We ran PBEsol + defect scattering theory on interstitial N in ScSi [Cmcm] (remark: not checked against measurements) and found that its isotropic average of the dilute-limit defect resistivity per at.% is 30.9 μΩ cm per at.%.